formula, method, remark, result
SnS grown at 400 °C (anion share 0.9) with Na at a doping level of 10^18.6 cm⁻³, VASP (PBEsol with hybrid band edges), an upper limit, log10 of the compensating charge per cm³ 12
Ga-doped Ge with a doping level of 10^17.5 cm⁻³ and a growth temperature of 600 °C, VASP (PBEsol), an upper limit, log10 of the compensating charge per cm³ 12
"Cu₂O grown in a hydrogen ambient (10^−0.5 bar, 1100 °C, anion share 1) with Li at a doping level of 10^17.6 cm⁻³ and given a post-growth anneal at 550 °C", VASP (PBEsol with hybrid band edges), "hydrogen from H2 or its compound with the anion, whichever gives it the lower chemical potential", log10 of the compensating charge per cm³ 19.84; supersaturation -0.971 eV
BAs grown at 900 °C (anion share 0.5) with Be at a doping level of 10^19.1 cm⁻³, VASP (PBEsol with hybrid band edges), an upper limit, log10 of the compensating charge per cm³ 12
1700 °C-grown diamond (C) B-doped to 10^19.5 cm⁻³, VASP (PBEsol with hybrid band edges), an upper limit, log10 of the compensating charge per cm³ 12
WS₂ grown at 900 °C (anion share 0) with Nb at a doping level of 10^18 cm⁻³, VASP (PBEsol), an upper limit, log10 of the compensating charge per cm³ 12
MoSe₂ grown at 1100 °C (anion share 0.8) with Ta at a doping level of 10^20.6 cm⁻³, our DFT code (r2SCAN), an upper limit, log10 of the compensating charge per cm³ 12
"WSe₂ grown in a hydrogen ambient (10^−3.5 bar, 600 °C, anion share 0.3) with Ta at a doping level of 10^17.1 cm⁻³ and given a post-growth anneal at 425 °C", VASP (PBEsol with hybrid band edges), an upper limit, log10 of the compensating charge per cm³ 12